| Formula | Space group | System | Functional | Result | measured |
|---|---|---|---|---|---|
| SnAg$_{4}$ | C2/m | - | r2SCAN | lattice constant a 9.266 Å; lattice constant b 4.253 Å; lattice constant c 6.541 Å; density 9.890 g/cm³; mean distance to the nearest neighbour 2.910 Å; β of the conventional cell 134.2 ° | SnAg4 (Mg type (hP2), P63/mmc): density = 10 g/cm³ |
| In$_{3}$CuLu$_{4}$ | P4/mmm | biaxially strained by +1.6% in the (001) plane | r2SCAN | lattice constant a 3.464 Å; lattice constant c 15.72 Å; density 9.756 g/cm³; mean distance to the nearest neighbour 3.109 Å; shortest distance from Cu to its first shell of neighbours 2.939 Å; longest distance from Cu to its first shell of neighbours 2.939 Å | - |
| ZrTeSe4 | C2/m | - | HSE06+D3 | lattice constant a 14.19 Å; lattice constant b 3.838 Å; lattice constant c 6.780 Å; density 5.459 g/cm³; mean distance to the nearest neighbour 2.707 Å; β of the conventional cell 118.2 ° | - |
| FeRh2S4 | P-1 | -1% uniaxial strain along [001] | PBEsol | lattice constant a 3.439 Å; lattice constant b 5.962 Å; lattice constant c 5.938 Å; density 6.358 g/cm³; mean distance to the nearest neighbour 2.282 Å; shortest distance from S to its first shell of neighbours 2.267 Å | - |